Calculated properties

* gaseous CrBr3, name: chromium tribromide: binary-encounter-Bethe (BEB) theory on Hartree-Fock orbitals with an ωB97M-V threshold (remark: not checked against measurements; its ionization threshold is unsure) total electron impact ionisation cross-section at 12 eV 0.367 Å²